Calculated properties

Formula, Symmetry, System, Functional, Remark, Result
Nb5Se4, #87, "(101) slab, film 12.9 angstroms in thickness", HSEsol, doubtful: it includes the strain energy of another functional's geometry, surface energy 1.5 J m-2
calcium ruthenium trioxide, -, "slab cut parallel to the (001) plane, ca. 8 Å thick, outermost oxygen exchanged for sulfur", GGA-PBEsol, -, work function 4.6 eV
In3AuPd12, #123, "In-site Zn (ZnIn) (site 2 of 2), 1-in-6 replacement", r²SCAN+SOC, -, density of electronic states g(E) within roughly 0.4 eV on either side of the Fermi level 0.773 states/eV per atom
Cr4Mo, #87, "(100) slab, film 9.7 angstroms in thickness", r²SCAN+rVV10, -, work function 4.4 eV
Sn2SSe2Te, C2/m, "neutral Se vacancy, 24-atom cell, from the pure elements", DFT-LDA, -, formation energy 1.0 eV
Al6Rh2NiCo2Ru, #25, -, r2SCAN meta-GGA, -, mass per unit volume 7.207 g/cm3; average nearest-neighbour interatomic distance 2.499 angstrom; lattice parameter a 2.939 angstrom; b lattice parameter 5.831 angstrom; unit-cell edge length c 8.676 angstrom; average distance from Ni to its 14 nearest neighbors 2.702 angstrom
K2NaBi, P63/mmc, "neutral Na vacancy, 32-atom cell, from the pure elements", PET-OMat-S (machine-learned potential), -, formation energy 1.0 eV
Ga3PdLa3Ge2, #189, -, r2SCAN meta-GGA, -, density of electronic states g(E) within roughly 0.4 eV on either side of the Fermi level 0.420 states/eV per atom